Simulation summary

monoclinic VCd₂O₄ in C2/m, no. 12 by DFT-HSE06 => formation energy -1.62 eV/atom
SnGe3Se3Te in Pm, -0.8% biaxial strain in the (001) plane by rVV10 (remark: without LO-TO splitting) => highest zone-center phonon 204 cm-1
alpha-quartz GeO₂ in P3₁21, no. 152, +3% biaxial strain in the (0001) plane by DFT-PBEsol => energy relative to the unstrained cell 4.891 meV/atom, mean in-plane stress, positive in tension 1.844 GPa
La2Ni3Ge in P-6m2, +1% biaxial strain in the (0001) plane, other dimensions held by DFT (LDA) => density of states within about 0.2 eV of the Fermi level 0.657 states/eV per atom, energy relative to the unstrained cell 3.065 meV/atom, mean in-plane stress, positive in tension 2.595 GPa